We ran DFT (PBEsol) on InBi in P4/nmm, No. 129 (biaxially strained by +2.4% in the (110) plane) (remark: doubtful: it relaxed to a cell whose proportions differ from the given one's by over 8%) and found that its density of states within about 0.2 eV of the Fermi energy is 0.257 states/eV per atom, its mean Fermi speed is 6.255 10⁵ m/s, its E_strain is 6.798 meV/atom and its average in-plane stress (tensile positive) is 1.429 GPa.
When PtAgRu₆ in P4/mmm, No. 123 (at the lattice parameters of PtAgCu₆) is calculated with hybrid DFT (HSE06), the density of states within about 0.2 eV of the Fermi energy is 0.867 states/eV per atom.
When GeSi7C2 in Imm2 (at 6 GPa) is calculated with hybrid DFT (HSE06), the density of states within about 0.2 eV of the Fermi energy is 0.176 states/eV per atom.
When CrSn2 in P6222 (-1.5% biaxial strain in the (0001) plane) is calculated with DFT (PBEsol), the density of states within about 0.2 eV of the Fermi energy is 0.756 states/eV per atom, the spin polarization near EF is 21.44 %, the highest spin moment of any atom is 2.415 Bohr magnetons, the E_strain is 5.417 meV/atom and the average in-plane stress (tensile positive) is -2.622 GPa.